Calculated properties

indium sulfide InS [P63/mmc, hexagonal], ultrathin sheet, 1-layer; LDA; ionization potential (IP): 6.60 eV
OSSn [P213, cubic], (001) slab, d_slab = 8.6 Å; PBEsol; ionization potential (IP): 6.01 eV
Al2PAs [Pmn21], (100) surface, 9.9 Å film; LDA; ionization potential (IP): 5.69 eV
zinc-blende GaSb, (110) slab, d_slab = 8.6 Å; LDA; ionization potential (IP): 4.70 eV [experiment: ionisation energy 4.76 eV (single crystal, (110) face, photoelectric threshold)]
w-BN [P63mc], (10-10) surface, 4.4 Å film; revPBE; ionization potential (IP): 5.59 eV
InAlAsSb [P3m1], (11-20) surface, 13.0 Å film; r2SCAN; ionization potential (IP): 5.14 eV
F6NaP [Fm-3m, cubic], (001) slab, d_slab = 3.9 Å; PBEsol; ionization potential (IP): 9.12 eV
Al2AsSb [P3m1, trigonal], (11-20) slab, d_slab = 4.2 Å; PBE; ionization potential (IP): 5.43 eV
wurtzite SeZn [P63mc, hexagonal], (10-10) slab, d_slab = 10.3 Å; PBE+D3(BJ); ionization potential (IP): 5.71 eV [experiment: SeZn (F-43m): ionisation energy 6.76 eV]
β-Ga2O3, (100) slab, d_slab = 6.0 Å; PBE0@PBE; ionization potential (IP): 8.79 eV
GeSi2N4 [P21/m], (010) surface, 7.4 Å film; PBEsol; ionization potential (IP): 5.87 eV
FeAlF5 [Immm], (100) surface, 3.6 Å film; vdW-DF-C09; ionization potential (IP): 5.36 eV
ZrSnS4 [P2/m], sheet, 3 layers; rVV10; ionization potential (IP): 6.65 eV
MgTe [Fm-3m], (001) surface, 9.0 Å film; r2SCAN; ionization potential (IP): 5.27 eV
indium gallium selenide InGaSe2 [R3m, rhombohedral], ultrathin sheet, 2 layers thick; HSE06@PBE (remark: doubtful); ionization potential (IP): 5.76 eV
Ga2AlSbAs2 [I-4m2], (100) surface, 6.2 Å film; r2SCAN; ionization potential (IP): 4.99 eV
GeSi3 [C2], (100) surface, 10.1 Å film, hydrogen-capped; PBE; ionization potential (IP): 4.25 eV
C4CsCuIrRb3 [P3m1, trigonal], (11-20) slab, d_slab = 5.5 Å; HSE06; ionization potential (IP): 1.41 eV
rhombohedral Al4C3, (10-11) slab, d_slab = 5.8 Å; PBE; ionization potential (IP): 4.27 eV
calcium telluride CaTe, (110)-oriented slab, thickness ~9 Å, Zn replacing the outermost Ca atoms; vdW-DF-cx; ionization potential (IP): 5.41 eV
W2Se3Te [P21/m], sheet, 2 layers; LDA; ionization potential (IP): 4.51 eV
lead tin selenide Pb4SnSe5 [R-3m, rhombohedral], (11-20) slab, d_slab = 8.7 Å; LDA; ionization potential (IP): 4.87 eV
tungsten telluride WTe2, ultrathin sheet; PBEsol; ionization potential (IP): 4.75 eV
beta-N4Si3 [P63/m, hexagonal], (0001) slab, d_slab = 4.4 Å; PBEsol; ionization potential (IP): 5.88 eV